Computed values

Crystal & Symmetry & System & Theory & Remark & Result \\
\hline
SiC (polytype 3C, space group F-43m, dopant N, Si-site dopant occupancy 3.7%, concentration 1.8×10²¹ cm⁻³) & - & ordered neutral dopants, r2SCAN lattice parameters of the pristine host, site symmetry 3m, spin-orbit coupling neglected & LAK on r²SCAN geometries & not checked against measurements & doping-induced conduction band edge shift ΔE$_c$ for the lowest split level (majority spin) -0.890 eV; lowest majority-spin CBM sublevel spectral weight 9 %; doping-induced shift of the second-lowest majority-spin CBM sublevel 0.178 eV; spectral weight of the second-lowest level into which the conduction band edge splits (majority spin) 86 % \\
single Ni adatom on bare Ti-terminated TiN(111) & - & without surface reaction & PBEsol & the same calculation in r2SCAN+rVV10 missed its lab check; the program warned about an electronic state; the slab's magnetism may be an artefact & −E$_{ads}$, relative to the free atom (positive for stable adsorption) 5.20 eV \\
ionizing collision of an electron with a free GaH$_2$(OH) molecule producing GaH(OH) + H⁺ + 2e & - & - & r²SCAN-D4//ωB97X-D3(BJ) & not checked against measurements & thermochemical threshold at 0 K 16.83 eV \\
amorphous In-Ga-Zn oxide (In:Ga:Zn = 2:1:1) & - & In atom (bonded to 4 O; to 5 O without the defect; 2.68 Å from the defect) at an O vacancy holding one H (charge +1; as H on metal; the missing O was bonded to 4 In; nearest metals In at 2.0 Å, In at 2.3 Å, In at 2.5 Å, In at 2.7 Å and In at 3.6 Å) & r2SCAN & not checked against measurements; a learned potential made the glass; without the cell's charged background, about 0.2 eV higher per unit of positive charge; with the core hole its sign may differ & In 1s BE shift (initial state only) vs. mean In BE of the defect-free film 0.37 eV; initial-state ΔBE(In 1s) vs. the same atom without the defect 0.15 eV \\
gas-phase dissociative ionization e⁻ + SeMeCl → SeMe + Cl⁺ + 2 e⁻ & - & - & ωB97M-V//ωB97X-D3(BJ) & not checked against measurements & thermochemical threshold at 0 K 15.60 eV \\
the aqueous equilibrium [In(H2O)6]³⁺ + C6H5N3 ⇌ [In(C6H5N3)(H2O)5]³⁺ + H2O & - & ligand, in any protonation state: benzotriazole & ωB97M-V/SMD//B3LYP-D4 with no outer waters & this method missed its lab check; the method's mean absolute error on like measurements is 8.1 log units & log10 of the association constant at 25 °C 0.4; ΔG° of reaction at 25 °C -2.3 kJ mol⁻¹ \\
initially bare bixbyite In2O3(111), after replacing 3.4 O per nm² by 2 F each & - & 1.78 nm² cell & r²SCAN+rVV10 & a rebuilt layer, which a real surface needn't reach & E$_{VBM}$ − E$_{vac}$ of the slab -7.09 eV; conduction band minimum of the slab relative to vacuum -5.65 eV \\
B at the coincidence interface of Ru(0001) with N-terminated TiN(111) & - & one solute atom per 1.01 nm², matched at 16:13 surface cells, rotated by 13.9°, TiN strained by 0.3% and 0.3% & PBEsol & not checked against measurements; an idealized interface, with no sites tried inside the TiN & solute trapping energy at the most stable trap site relative to an interstitial site in bulk Ru, negative if trapped -1.14 eV \\
reaction SiC* → C* + Si* on Co/Si-terminated CoSi(100) & - & - & optB88-vdW//rev-vdW-DF2 & the same calculation in rev-vdW-DF2 missed its lab check & forward activation barrier from the adsorbed reactant 0.98 eV \\
sinoite (Si$_2$ON$_2$) & - & Y-on-Si substitution (YSi) & DD-RSH-CAM & the host's gap may be too wide; this method missed its lab check & transition level ε(3+/0) measured from the VBM 1.49 eV; transition level ε(3+/0) measured down from the CBM 6.62 eV; transition level ε(0/−) measured from the VBM 2.12 eV; transition level ε(0/−) measured down from the CBM 5.98 eV \\
dried amorphous SiO2, with strained, exposed Si and 1.4 free OH per nm² & - & P atom (bonded to 3 O and C) of intact adsorbed BuPO3H2, coverage 0.69 per nm² & HSE06 ΔSCF on r²SCAN+rVV10 geometries & its lab check passed, but had no case like this; one small patch, and a learned potential made the glass; the surface is metastable, as it has a lower form; at best metastable, as a reacted form is lower & P 2p3/2 XPS binding energy referred to the vacuum level of the surface before adsorption and calibrated to a single measured peak 140.75 eV \\
amorphous In-Ga-Zn oxide (In:Ga:Zn = 2:1:2) & - & In atom (neighbours O at 2.04, 2.14, 2.14, 2.27 and 2.29 Å; nearest metal In at 3.28 Å; 2.6 Å from the defect) at an O vacancy (charge +1; the missing O was bonded to 2 In, 1 Ga and 1 Zn; nearest metals Zn at 1.9 Å, In at 2.2 Å, Ga at 2.4 Å, In at 2.6 Å and Zn at 3.1 Å) & HSE06 on r²SCAN geometries & not checked against measurements; a learned potential made the glass; it may ionize in a larger cell; this method's Ga and In couplings were 30 to 70% too small in two measured radicals; the isotropic part lacks core polarization; this form is never the stable one in HSE06 & a$_{iso}$(¹¹⁵In) 282 MHz; weakest principal hyperfine coupling to the indium-115 nucleus 275 MHz; ¹¹⁵In A-tensor principal value (middle by absolute value) 276 MHz; strongest principal hyperfine coupling to the indium-115 nucleus 295 MHz \\
RuO$_2$F$_2$⁺ formation from gas-phase RuO$_3$F$_2$ (e⁻ + RuO$_3$F$_2$ → RuO$_2$F$_2$⁺ + O + 2e⁻) & - & - & B2GP-PLYP-D3(BJ)//ωB97X-D3(BJ) & not checked against measurements; spin-contaminated & thermochemical threshold at 0 K 12.08 eV \\
the reaction SiCl2I* → SiCl2* + I* on Si-terminated ZrSi2(021) (axes c < a < b) & - & - & r²SCAN+rVV10//rev-vdW-DF2 & not checked against measurements & energy of reaction with all species adsorbed separately -1.01 eV \\
4H-SiC & P63mc & Mg on Si's site, 4H polytype, charge 0, spin 1, on the quasi-cubic site of Si, about Cs symmetry, nucleus: Si with 4 C at 1.86 to 1.90 Å, 1.86 Å from the atom with the most spin & PBEsol on HSE06 geometries & - & ∫(ρ↑ − ρ↓) dV over the atom's Voronoi cell 0.008 electrons \\
amorphous Si$_3$N$_4$ with 4.3×10¹⁴ cm⁻² NH$_2$ and 4.3×10¹⁴ cm⁻² NH & - & reaction N-H* + HfCp(NMe2)3 → N-Hf(C5H5)(NMe2)2* + HNMe2 (HfCp(NMe2)3 = (cyclopentadienyl)tris(dimethylamido)hafnium) at a full inhibitor layer of trichloro(propyl)silane (bound by Si(nPr)Cl3 + H* → SiC3H7Cl2* + HCl; 2.6 per nm²), 1.16 nm² supercell, gas pressure 10 Pa & transition-state theory on ωB97M-V//r²SCAN+rVV10 & not checked against measurements; from a constrained structure, not a true saddle; its edge-sharing tetrahedra may be unusually reactive; one patch of a glass that a learned potential made; the slab has a lower form; with estimated vibrations & Arrhenius E$_a$ of the reaction from the adsorbed state at 250 °C 3.14 eV; base-10 logarithm of the unimolecular rate constant from the adsorbed state in s⁻¹ at 250 °C -19.3; log10 of the reactive sticking coefficient at 250 °C -30.4 \\
amorphous In-Ga-Zn oxide (In:Ga:Zn = 4:2:3) & - & O atom (bonded to 1 In, 1 Ga and 2 Zn; 2.48 Å from the defect) at an O vacancy holding two H (charge 0; as two H on metals; the missing O was bonded to 2 In and 2 Ga; nearest metals Ga at 1.7 Å, Ga at 2.2 Å, In at 2.4 Å, In at 2.4 Å and Zn at 3.6 Å) & r2SCAN & not checked against measurements; a learned potential made the glass; with the core hole its sign may differ & O 1s BE shift (initial state only) vs. mean O BE of the defect-free film 0.41 eV; initial-state ΔBE(O 1s) vs. the same atom without the defect -0.05 eV \\
P42/nmc-phase ZrO$_2$ whose cation sites are 6.25% Y and whose O sites are 1.56% vacant, the vacancies compensating the dopant & - & on a (001) polar-phase template at 0% epitaxial strain, in its own energetically favored orientation, one Zr$_{30}$Y$_2$O$_{63}$ quasirandom configuration & r²SCAN+rVV10 & this method missed its lab check & energy relative to the polar orthorhombic Pca2_1 film 8.1 meV per formula unit \\
CH$_2$CCHCCH$_2$* → CH$_2$CCH* + CH$_2$C* on Al/Sc-terminated Al$_3$Sc(111) & - & - & rev-vdW-DF2 & this method missed its lab check & forward activation barrier from the adsorbed reactant 1.09 eV \\
reaction MoCp2* → Mo(Cp)* + (Cp)* on Mo(110) & - & - & rev-vdW-DF2 & this method missed its lab check & forward activation barrier from the adsorbed reactant 0.43 eV \\
cluster of 2 Ir atoms on bare CoSi$_2$(111) ending in Si-Co-Si & - & putative global minimum, including any reaction with the surface & r²SCAN+rVV10 & this method missed its lab check; it reacts with the surface, and a lower structure may well be missing & binding energy per atom relative to isolated adatoms (positive = bound) -0.87 eV; energy per atom relative to the bulk metal 0.48 eV; per-atom atomization energy of the supported cluster, to free atoms and the bare surface 7.10 eV \\
uncovered (110) face of tungsten & - & surface W atom (bonded to 10 W, and to O and Mo of the adsorbate; level with the adsorbate-free surface's top heavy atom; one of 3 alike) beside the adsorbed product of the step MoO2Cl* → MoO2* + Cl* (earlier: MoO2Cl2 dissociates at its bond to Cl), 0.88 nm⁻² coverage & r²SCAN+rVV10 & the product may have lower forms & smallest bonded W–W distance 2.67 Å; longest W–W bond length 3.24 Å; W(surface)-O(adsorbate) bond distance 2.14 Å; W(surface)-Mo(adsorbate) bond distance 2.42 Å \\
isolated system of one neutral argon atom and one neutral rubidium atom & - & lowest electronic state found, relative to the separated-atom limit & scalar-relativistic r²SCAN & not checked against measurements & potential energy of interaction with the atoms 1.8 Å apart 10.66 eV; potential energy of interaction with the atoms 2 Å apart 5.565 eV; potential energy of interaction with the atoms 2.2 Å apart 2.844 eV; potential energy of interaction with the atoms 2.4 Å apart 1.430 eV; potential energy of interaction with the atoms 2.6 Å apart 0.714 eV; potential energy of interaction with the atoms 2.8 Å apart 0.360 eV \\
Zr(NEtMe)4 adsorbed on amorphous Al2O3 with 7.2 F per nm² & - & coverage 0.45 per nm², intact & rev-vdW-DF2//r²SCAN+rVV10 & not checked against measurements; one small patch, and a learned potential made the glass; the surface is metastable, as it has a lower form & ΔE$_{ads}$ (negative means binding) -2.26 eV \\
baddeleyite-type HfO$_2$ & - & vacancy-assisted diffusion of substitutional S on O sites, path: the lowest for long-range travel within one plane, charge +2 & PBEsol & a rival form or path lies close; not checked against measurements & lowest principal value of the migration dipole tensor, P$_{saddle}$ − ⟨P$_{ground}$⟩ with the ground state averaged over its orientations (positive when it dilates the lattice) -1.5 eV; middle eigenvalue of ΔP = P$_{saddle}$ − ⟨P$_{ground}$ state⟩, with ⟨ ⟩ the average over orientations (positive for lattice expansion) 3.9 eV; highest principal value of the activation elastic dipole tensor (saddle point minus orientation-averaged ground state, positive for expansion) 11.5 eV \\
monoclinic Ga$_2$O$_3$ & - & Te-on-O substitution (TeO), O site with Ga coordination number 3 and average bond distance 1.91 Å, supercell moment 0 μB for charge +4, 1 μB for charge +3 & r2SCAN & the same atoms are lower as another defect; a lower electronic state was found; one charge is never the lowest (negative U); one vibration describes it poorly; from an extrapolated curve; such barriers missed their lab check, and real ones can be far lower & electron capture barrier E$_b$ (classical, CCD, initial charge state q = +4) 0.02 eV; Marcus electron-capture barrier, q = +4 0.02 eV \\
aqueous half-reaction [CeF5(H2O)2]⁻ + e⁻ ⇌ [CeF5(H2O)]²⁻ + H2O & - & - & r²SCAN-D4/SMD//B3LYP-D4 with 12 explicit outer waters & the method's mean absolute error on like measurements is 0.30 V; Ce's f orbital was held fixed, which can move it by several kJ/mol & standard reduction potential vs. SHE -0.21 V \\
substrate-free Hf$_{0.5}$Zr$_{0.5}$O$_2$ film with a thickness of 5 cation layers, cut parallel to the (111) plane of the polar Pca21 crystal & - & 1 NH$_3$ adsorbed for every 45 Å² of each face, alternately stacked Hf and Zr planes, polar direction parallel to c & r²SCAN+rVV10 & the same calculation in HSE06 missed its lab check; sensitive to the arrangement of H; the k-mesh can miss a band edge & ionization energy from the bulk VBM at the positive polar surface 5.30 eV; ionisation energy from the bulk band edge (polarisation's negative face) 6.84 eV \\
otherwise H-covered Si(001)-2×1, with one P atom in the nearest like top site that isn't bonded to the site & - & reaction Si2H6(g) → SiH3* + SiH3* (dissociative adsorption) at the two atoms of one dimer (bare Si and bare Si), no H on P, 2.36 nm² cell & r²SCAN+rVV10 & not checked against measurements & adsorption energy prior to reaction, negative for binding -0.47 eV; reaction energy with the separated reactants as the zero of energy, to the product -2.70 eV \\
the gas-phase dissociation C6F14 → n-C3F7 + n-C3F7 & - & parent molecule: perfluorohexane & PBE0-D3(BJ)//ωB97X-D3(BJ) & not checked against measurements & BDE at 0 K 3.27 eV \\
bare (110) face of NiAl & - & surface Al atom (bonded to 6 Ni and 4 Al, and to C of the adsorbate; 0.1 Å above the adsorbate-free surface's top heavy atom; one of 2 alike) beside intact adsorbed thiophene, 1.08 nm⁻² coverage & PBEsol ΔSCF on r²SCAN+rVV10 geometries & its lab check passed, but had no case like this; its calibration, in a metal, may not carry over & binding energy of the Al 2p3/2 photoemission line (zero at the Fermi level, calibrated using one measured line) 72.52 eV \\
P42/nmc-phase ZrO$_2$ whose cation sites are 6.25% Mg and whose O sites are 3.12% vacant, the vacancies compensating the dopant & - & on a (001) polar-phase template at 0% epitaxial strain, in its own energetically favored orientation, one Zr$_{30}$Mg$_2$O$_{62}$ quasirandom configuration & r²SCAN+rVV10 & the tetragonal cell is distorted, and is tetragonal only on average & volume/cation 33.66 Å^3; half the trace of the in-plane stress tensor (tensile positive) 1.7 GPa \\